[r2SCAN ΔSCF on r2SCAN+rVV10 geometries] hydroxylated monoclinic HfO2(-111), with 2.3 terminal OH and 2.3 bridging OH per nm², surface Hf atom (bonded to 6 O, and to Ru of the adsorbate; 1.6 Å below the adsorbate-free surface's top heavy atom) beside the adsorbed product of the step O-H* + Ru(EtCp)(dmpd) → O-Ru(EtCp)* + Hdmpd (dmpd = 2,4-dimethylpentadienyl), coverage 0.76 per nm² (remark: its lab check passed, but had no case like this; its calibration, in a metal, may not carry over; the product may have lower forms; less sure for a transition metal in a compound): Hf 4f7/2 XPS peak position on a binding-energy scale zeroed at the adsorbate-free surface's vacuum level and calibrated with one measured line = 20.99 eV